crystal; space group; method; calculated band gap [eV]
rhombohedral AlScO3; R3c; PBE; 4.7